Calculated properties

[DFT-PBE] BaAg2TiTe4 (Cmm2, #35), under 4 GPa: electron effective mass m* = 0.61 mₑ
[DFT-PBEsol] SrPbTi2O6 (P4/mmm, #123), biaxially strained by +2% in the (001) plane: electron effective mass m* = 0.63 mₑ
[DFT-PBE] Pb2ZrSnO6 (I4/m, #87): electron effective mass m* = 0.30 mₑ
[r2SCAN+D3(BJ)-ATM+SOC] ordered In0.25Ga0.25Al0.5N (P-6m2, #187), under 8 GPa: electron effective mass m* = 0.21 mₑ
[DFT-PBEsol] Zr2TiGeO8 (Cm), -1.2% biaxial strain in the (010) plane (remark: doubtful): electron effective mass m* = 7.43 mₑ
[DFT-PBEsol] LaYAl2O6 (R32, #155): electron effective mass m* = 1.24 mₑ
[GFN1-xTB (tight binding)] WMo3Se8 (Imm2), +1.6% biaxial strain in the (010) plane, other dimensions held: electron effective mass m* = 0.86 mₑ
[rev-vdW-DF2] Sn5MgS6 (P4mm) (remark: doubtful: the gap is so narrow that the bands may be inverted): electron effective mass m* = 0.87 mₑ